Computed values

Al4As3In2P3 in No. 156 by HSE06 (remark: without LO-TO splitting) -> top optical phonon 463 cm⁻¹
gamma-titanium monoaluminide in No. 123, -1% uniaxial strain parallel to [001] by HISS (remark: without LO-TO splitting) -> top optical phonon 314 cm⁻¹
HfRu2Sb2Zr in No. 115, +2.4% uniaxial strain parallel to [110] by MACE-MPA-0 (machine-learned potential) (remark: without LO-TO splitting) -> top optical phonon 211 cm⁻¹
zinc(II) iodide in No. 164 by LDA (remark: without LO-TO splitting) -> top optical phonon 164 cm⁻¹
HfSe6SnZr in No. 149, -1.5% biaxial strain in (0001), no Poisson relaxation by rVV10 (remark: without LO-TO splitting) -> top optical phonon 225 cm⁻¹
Ba5SSeTe3 in No. 8, shear strain of +1.8% between the [001] and [010] directions by HSE06 (remark: without LO-TO splitting) -> top optical phonon 168 cm⁻¹
HfNbTi2C4 in Pmm2 by PBEsol (remark: without LO-TO splitting) -> top optical phonon 687 cm⁻¹
VS in Pnma, +2.25% shear strain between [001] and [100] by PBEsol (remark: without LO-TO splitting) -> top optical phonon 426 cm⁻¹